## In2TeO6 in P4_2/mnm
HSE06+D3 results
net magnetic moment μ: 0.00 Bohr magnetons per atom

## Rb2PdS2 in Immm
r²SCAN+rVV10 results
net magnetic moment μ: 0.00 Bohr magnetons per atom

## Cs3CaCl5 in I4/mcm
r2SCAN results
net magnetic moment μ: 0.00 Bohr magnetons per atom

## MgIn2Se4 in R-3m
HSE06+D3 results
net magnetic moment μ: 0.00 Bohr magnetons per atom

## LaRuPO in P4/nmm
PBE results
net magnetic moment μ: 0.00 Bohr magnetons per atom

## Cu2PS3 in C2/m
r2SCAN results
net magnetic moment μ: 0.00 Bohr magnetons per atom

## Tl2MgBr4 in I4/mmm
r2SCAN results
net magnetic moment μ: 0.00 Bohr magnetons per atom

## Ba2MgB6O12 in R-3
r²SCAN+rVV10 results
net magnetic moment μ: 0.00 Bohr magnetons per atom

## Mg10Pd9Au2 in I4mm
r2SCAN results
net magnetic moment μ: 0.00 Bohr magnetons per atom

## SrSn3S4 in Cmc2_1
r2SCAN results
net magnetic moment μ: 0.00 Bohr magnetons per atom

## GdNiAl4 in Cmcm
r2SCAN results
net magnetic moment μ: 0.00 Bohr magnetons per atom

## CsNi5SnSe2 in P4/mmm
PBE results
net magnetic moment μ: 0.00 Bohr magnetons per atom

## Cu2ZnSc2S5 in R3m
r2SCAN results
net magnetic moment μ: 0.00 Bohr magnetons per atom

## Ca2(O2)Cl2 in C2/m
r²SCAN+rVV10 results
net magnetic moment μ: 0.00 Bohr magnetons per atom

## La3Tl5 in Cmcm
PBE results
net magnetic moment μ: 0.00 Bohr magnetons per atom

## Mg3NF3 in Pm-3m
r²SCAN+rVV10 results
net magnetic moment μ: 0.00 Bohr magnetons per atom

## TlZnCl3 in Pnma
r²SCAN+rVV10 results
net magnetic moment μ: 0.00 Bohr magnetons per atom

## TiCoNi2 in P4/mmm
r2SCAN results
net magnetic moment μ: 0.21 Bohr magnetons per atom

## RbPd5 in P6/mmm
PBE results
net magnetic moment μ: 0.00 Bohr magnetons per atom

## CaScAg2 in Fm-3m
PBE results
net magnetic moment μ: 0.00 Bohr magnetons per atom

## Sr2ZnO2Cl2 in I4/mmm
r2SCAN results
net magnetic moment μ: 0.00 Bohr magnetons per atom

## La2MgCu2 in P4/mbm
r2SCAN results
net magnetic moment μ: 0.00 Bohr magnetons per atom

## ErAcAl4 in P6/mmm
r2SCAN results
remark: 4f moments left out
net magnetic moment μ: 0.00 Bohr magnetons per atom

## orthorhombic SrZrO3 in Pnma
r2SCAN results
net magnetic moment μ: 0.00 Bohr magnetons per atom